Computed values

Within Boltzmann equation in r2SCAN+U, NiPd$_4$O$_5$ [#84] (temperature: 300) is found to have a mean relative phonon linewidth at 300 K (BTE, r2SCAN+U) of 0.50 % and a relative contribution of phonon coherences to the lattice thermal conductivity at 300 K (BTE, r2SCAN+U) of 1.00 %.
TlDySe$_2$ [#166] was studied in full matrix elements in PBEsol, on HSE06's bands, where its electron mobility μ$_e$ (full matrix elements) equals 22 cm²/Vs.
Within r2SCAN, ScCr$_2$Nb$_3$O$_{12}$ [#13] is found to have a calculated density of 5.22 g/cm^3, a ΔE vs. competing phases of 0 meV atom⁻¹ and a cohesive energy of the solid of 6.51 eV per atom.
Within r2SCAN, a (11$\bar{2}$0) slab of Tl$_3$InSb$_2$Te$_2$Se$_4$ [#156] is found to have a specific surface energy of 0.30 J/m2.